Calculated properties

r²SCAN+rVV10 predicts that polar orthorhombic (Pca21) HfO2 with Nd on 6.25% of the cation sites and compensating vacancies on 1.56% of the O sites (clamped to the polar phase's (111) plane at -2% biaxial strain, in its own lowest orientation, one quasi-random Hf30Nd2O63 cell) has a mean Bader net atomic charge on neodymium of 2.21 e, a mean Bader net atomic charge on hafnium of 2.72 e and a mean Bader net atomic charge on oxygen of -1.36 e.